Task: estimate the r2SCAN+SOC result for rhombohedral InGa3BBi5 (#160).
Answer: density of states within about 0.2 eV of the Fermi level 0.125 states/eV per atom

Q: What does PBEsol give for BeZr (Cmcm)?
A: The density of states within about 0.2 eV of the Fermi level is 1.271 states/eV per atom, the mean Fermi velocity is 2.808 10⁵ m/s, the shear modulus (Hill average) is 41.17 GPa, the Young's modulus (Hill average) is 109.5 GPa, the Drude plasma energy (mean over directions) is 4.730 eV and the resistivity times mean free path, ρλ (mean over directions) is 7.499 10⁻¹⁶ Ω m².